DFT results

Compound & System & Functional & Remark & Shortest bond length Ti-Si [Å] & Longest bond length Ti-Si [Å] & Bond length Ti-O (to the adsorbate) [Å] & Bond length Ti-N (to the adsorbate) [Å] \\
\hline
TiSi2(001) (Strukturbericht C54, clean surface) & surface Ti atom (bonded to 6 Si, and to O and N of the adsorbate; 0.1 Å above the adsorbate-free surface's top heavy atom) beside intact adsorbed NO, θ = 0.64 nm⁻² & r²SCAN+rVV10 & the thin slab distorts; the surface is metastable, as it has a lower form; at best metastable, as a reacted form is lower & 2.64 & 2.84 & 1.93 & 2.09 \\